MnFeHfSi₂ in I4̄m2, No. 119
functional: DFT-PBEsol
net spin moment: 0.59 μB per atom

CoSb₂O₃Br₂ in P1̄, No. 2, two-dimensional crystal, 2 layers
functional: DFT-r2SCAN
remark: not the ground state
net spin moment: 0.38 μB per atom

Ir2CoZn in R3m
functional: DFT-PBEsol
net spin moment: 0.53 μB per atom

CeAgPb in P6₃mc, No. 186, (101̄0) face, 8.4 Å film
functional: DFT-PBEsol
net spin moment: 0.30 μB per atom

CeCo₂Ge₂ in I4/mmm, No. 139, (100) face, 4.0 Å film
functional: rMS-RPBEl
net spin moment: 0.00 μB per atom

SrCuMnTe₃ in P2₁/m, No. 11, (010) face, 6.2 Å film
functional: r2SCAN+rVV10
net spin moment: 0.67 μB per atom

GdPd2Ge2 in Fmmm
functional: HISS
net spin moment: 1.43 μB per atom

Pt₂PdNi₆ in P4₂/mnm, No. 136, (100) face, 11.5 Å film
functional: DFT-PBEsol
net spin moment: 0.60 μB per atom

MnAsSe, (001)-oriented film, about 8 Å thick (on the ordered crystal's own axes), with P for the outermost As
functional: HISS
net spin moment: 0.89 μB per atom

YFe₂GeP in I4mm, No. 107, (100) face, 5.8 Å film
functional: SOGGA
remark: doubtful
net spin moment: 0.01 μB per atom

YRu₂GeSi, (100)-oriented film, about 8 Å thick, with Co for the outermost Ru
functional: DFT-r2SCAN
remark: doubtful
net spin moment: 0.15 μB per atom

Ta₆CrGa in Pm3̄, No. 200
functional: v2-sregTM
net spin moment: 0.12 μB per atom